Computed values

crystal; system; method; remark; result
polar Pca2₁ phase of HfO2 doped with N on 3.12% of anion sites and compensated by vacancies on 1.56% of O sites; single-domain (001)-oriented film, -2% biaxial strain, Hf32O61N2 supercell, axis 1 along the long axis, axis 3 along the polarization referenced to fluorite; r2SCAN+rVV10; not checked against measurements; piezoelectric constant d33,f of a clamped film (along its normal) -1.21 pm/V
reaction AlH3(N(CH3)3)* → AlH3* + N(CH3)3* on Ru(0001) precovered with 3.1 Me-amd per nm²; 1.59 nm² cell, Me-amd: N,N'-dimethylacetamidinate; r2SCAN+rVV10//rev-vdW-DF2; "the same calculation in rev-vdW-DF2 missed its lab check on clean surfaces' barriers; the barrier may be too high, as the path starts above the reactants' lowest state"; "activation barrier from the adsorbed reactant 0.89 eV; energy of the transition state relative to the gas-phase reactant -1.99 eV"